First-principles data

Formula	Symmetry	Case	Functional	Remark	Result
ZnMn2Se4	No. 227	-1.2% biaxial strain in the (001) plane	MACE-MPA-0 (machine-learned potential)	-	energy relative to the unstrained cell 1.004 meV/atom; mean in-plane stress, positive in tension -0.613 GPa
rock-salt LaN	Fm-3m	+1.2% uniaxial strain along [001]	r2SCAN+rVV10	-	energy relative to the unstrained cell 1.452 meV/atom; uniaxial stress, positive in tension 2.106 GPa
PdPtCo2O4	No. 12	-1% biaxial strain in the (010) plane	LDA	doubtful	energy relative to the unstrained cell 3.942 meV/atom
BaPbZr2O6	P4/mmm	-1.6% uniaxial strain along [001]	PET-OMAD-S (machine-learned potential)	-	energy relative to the unstrained cell 3.363 meV/atom; uniaxial stress, positive in tension -4.768 GPa
W3S5Te	-	two-dimensional structure, +0.75% biaxial strain in its plane	PET-OMat-S (machine-learned potential)	-	energy relative to the unstrained cell 1.535 meV/atom; mean in-plane stress, positive in tension 1.079 N/m
Ba2BiTaO6	No. 148	+2% biaxial strain in the (0001) plane, other dimensions held	revTPSS	-	energy relative to the unstrained cell 11.49 meV/atom; mean in-plane stress, positive in tension 5.776 GPa
hcp Sc	-	+2.25% biaxial strain in the (10-10) plane, other dimensions held	MACE-MPA-0 (machine-learned potential)	-	energy relative to the unstrained cell 7.791 meV/atom; mean in-plane stress, positive in tension 2.219 GPa
GaS	No. 166	-2% uniaxial strain along [1-100]	PET-MAD-S 1.6+D3(BJ) (machine-learned potential)	-	energy relative to the unstrained cell 2.843 meV/atom; uniaxial stress, positive in tension -2.142 GPa